First-principles data

## HfZrTiSi4SbSe [Cmcm, #63]
r2SCAN meta-GGA results
computed band-gap energy: 0.00 eV

## TmAG (TmAG)
HSE06 hybrid DFT results
remark: 4f levels left out
computed minimum direct energy gap: 6.58 eV

## PbMgO3 [R-3, #148], (2-1-16) surface plane
r2SCAN meta-GGA results
specific surface energy: 1.23 J/m²

## LiB6N4 [P-3m1, #164]
r2SCAN meta-GGA results
remark: the magnetic order is undecided
magnetic moment: 0.03 μB per atom

## NbFe10Co16Ni8Ga13 [Pmm2, #25]
r2SCAN meta-GGA results
bulk modulus B: 182 GPa

## Cs2MgGeTe4 [Fddd, #70]
r2SCAN+rVV10 results
volume: 41.9 Å^3/atom

## CaZn4O5 [Cmc2_1, #36]
the study of doping limits (r2SCAN, against HSE06's band edges) results
p-type doping limit above the VBM: 0.20 eV
n-type Fermi-level limit below EC: -0.72 eV

## CuMg5O6 [C2/m, #12], (10-1) surface plane
r2SCAN meta-GGA results
specific surface energy: 0.87 J/m²

## BaZn3Al2 [Cmcm, #63], neutral vacant zinc site (VZn)
r2SCAN meta-GGA results
change in total supercell magnetisation on introducing a vacancy: 0.00 Bohr magnetons

## BaSrAlTaO6 [P4/nmm, #129]
r2SCAN meta-GGA results
volumetric mass density: 7.18 g/cm3
decomposition energy (negative if stable): 4 meV/atom
energy of cohesion: 6.58 eV per atom

## MgBe4Ga2Si2N8 [P2/c, #13]
r2SCAN meta-GGA results
elastic shear modulus: 92 GPa
Young's modulus E: 230 GPa

## BaAgGe [P6_3/mmc, #194]
r2SCAN meta-GGA results
magnetic moment: 0.00 μB per atom